| crystal | symmetry | system | measured | functional | remark | result |
|---|---|---|---|---|---|---|
| Ti3ZnCN | P-3m1 | - | - | DFT-PBEsol | - | D(E) averaged from about 0.4 eV below to about 0.4 eV above E<sub>F</sub> 0.480 states/eV per atom |
| Sc<sub>3</sub>Ru<sub>2</sub>Ni | No. 123 | - | - | DFT-PBEsol | - | elastic tensor component C<sub>44</sub> 49.93 GPa; ν (Hill average) 0.309; aggregate compressional wave velocity V<sub>P</sub> 5.669 km s⁻¹; shear sound speed (polycrystalline) 2.979 km s⁻¹; elastic Debye temperature θ<sub>D</sub> 396.4 K |
| Ni<sub>2</sub>CuAl | No. 166 | - | - | DFT-PBEsol | - | a 2.587 Å; c-axis length 47.80 Å |
| IrZnIn<sub>2</sub> | No. 194 | (11-20) surface, thickness t = 11.1 Å | - | hybrid DFT (HSE06) | doubtful: it includes the strain energy of another functional's geometry | γ<sub>surf</sub> 1.08 J/m² |
| CaScPt<sub>2</sub>Al | No. 119 | (1 0 0) surface, thickness t = 8.3 Å | - | DFT-PBEsol | - | γ<sub>surf</sub> 1.23 J/m² |
| In<sub>2</sub>Al<sub>3</sub>PAs<sub>4</sub> | No. 160 | neutral As vacancy (next to 4 In), calculated in a cell of 40 atoms | - | DFT-PBEsol | doubtful: the moment doesn't fit the electron count, so bands are partly filled on this k-mesh | net μ<sub>spin</sub> per cell 0.555 Bohr magnetons; maximum site-projected spin moment 0.047 Bohr magnetons |
| dimagnesium silicate | No. 164 | Ge at the Mg position (site 2 of 2), site fraction 1/12 | - | hybrid DFT (HSE06) | - | a 5.985 Å; c-axis length 4.820 Å; ⟨d⟩ from the doped site to its 6 NNs 2.254 Å; lattice volume change on a per-atom basis 2.627 % |
| Sn<sub>7</sub>Ge<sub>2</sub>Si<sub>7</sub> | No. 3 | Ga at the Sn position (site 4 of 5), site fraction 1/14 | - | hybrid DFT (HSE06) | - | D(E) averaged from about 0.4 eV below to about 0.4 eV above E<sub>F</sub> 0.142 states/eV per atom |
| GdCo<sub>9</sub>Si<sub>2</sub> | No. 141 | - | - | DFT-PBEsol | - | elastic tensor component C<sub>13</sub> 129.9 GPa; elastic tensor component C<sub>33</sub> 333.1 GPa; elastic tensor component C<sub>44</sub> 85.81 GPa; maximum site-projected spin moment 6.849 Bohr magnetons; ν (Hill average) 0.302 |
| Ba<sub>2</sub>Ir<sub>3</sub>AgSn<sub>4</sub> | No. 115 | neutral Ir self-interstitial, pure-element reservoirs, 30-atom supercell | - | DFT-PBEsol | - | formation energy 1.25 eV |
| CuAu-type copper indium disulfide | - | Nb at the In position, site fraction 1/8 | undoped CuInS2 (tetragonal, I-42d): band gap 1.5 eV (direct) | vdW-DF2 | - | computed largest eigenvalue gap in the neighborhood of the Fermi level 0.516 eV; computed gap between the highest occupied and lowest unoccupied levels 0.145 eV |
| Lu4Hf3O12 | P-1 | (010) surface, 12.1 Å film | - | hybrid DFT (HSE06) | - | average nearest-neighbor distance ⟨d<sub>NN</sub>⟩ 2.068 Å; height difference between the highest and lowest nuclei in the film 11.27 Å; smallest interatomic separation 1.912 Å |
| BaMgGa<sub>3</sub> | - | (100) thin film, ≈14 Å thick, Ga → Al substitution at the outermost Ga sites | - | HISS | - | D(E) averaged from about 0.2 eV below to about 0.2 eV above E<sub>F</sub> 0.381 states/eV per atom |
| MgLu<sub>2</sub>Ni<sub>9</sub> | No. 160 | - | - | DFT-PBEsol | - | V/N 13.0 A^3/atom |
| PuRuB<sub>4</sub> | No. 65 | - | - | HISS | not the ground state | D(E) averaged from about 0.4 eV below to about 0.4 eV above E<sub>F</sub> 0.082 states/eV per atom; electron spin polarization in an energy window around E<sub>F</sub> 16.20 %; maximum site-projected spin moment 4.466 Bohr magnetons |
| IrNi<sub>4</sub> | - | (100) thin film, parent-cubic {310} orientation, thickness of about 8 Å, with replacement of the outermost nickel by platinum | - | hybrid DFT (HSE06) | - | computed E<sub>gap</sub> 0.00 eV |
| BaPdI<sub>4</sub>O<sub>12</sub> | No. 1 | Sn at the I position (site 3 of 4), 8.33% Sn doping | - | DD-RSH-CAM | - | computed gap between the highest occupied and lowest unoccupied levels 2.804 eV; net μ<sub>spin</sub> per cell 1 Bohr magnetons; maximum site-projected spin moment 0.494 Bohr magnetons |
| Sc4RuZn | P4/mmm | - | - | DFT-PBEsol | - | V/N 19.6 A^3/atom |
| potassium sulfhydrate | No. 160 | Na at the K position, site fraction 1/12 | - | DFT-PBEsol | - | a 4.882 Å; c-axis length 9.532 Å; ⟨d⟩ from the doped site to its 3 NNs 2.679 Å; lattice volume change on a per-atom basis -2.093 % |
| Mg<sub>6</sub>ZnGa | No. 69 | In at the Mg position (next to 2 Ga, 8 Mg and 2 Zn), site fraction 1/24 | - | hybrid DFT (HSE06) | - | D(E) averaged from about 0.4 eV below to about 0.4 eV above E<sub>F</sub> 0.346 states/eV per atom |
| Ag₂SbAlS₄ | P1 | Br incorporated on the S sublattice (site 3 of 4), 1-in-16 replacement | - | hybrid DFT (HSE06) | doubtful: this method may have relaxed the cell to another structure than the given one | computed largest eigenvalue gap in the neighborhood of the Fermi level 1.592 eV; computed gap between the highest occupied and lowest unoccupied levels 0.000 eV |
| Cu2GeS2Se | Imm2 | - | - | SevenNet-0 (machine-learned potential) | - | polycrystalline shear modulus in the Voigt-Reuss-Hill approximation 19.31 GPa; VRH-averaged elastic modulus E 52.83 GPa; ν (Hill average) 0.368; aggregate compressional wave velocity V<sub>P</sub> 4.406 km s⁻¹; shear sound speed (polycrystalline) 2.013 km s⁻¹; elastic Debye temperature θ<sub>D</sub> 249.2 K |
| CsRbPbCd2Se4 | Cm | - | - | DFT-PBEsol | - | formation energy per atom -0.81 eV per atom |
| Y<sub>6</sub>C<sub>3</sub>Se<sub>2</sub> | No. 12 | neutral C vacancy (site 2 of 2), calculated in a cell of 33 atoms | - | DFT (LDA) | - | D(E) averaged from about 0.4 eV below to about 0.4 eV above E<sub>F</sub> 0.474 states/eV per atom |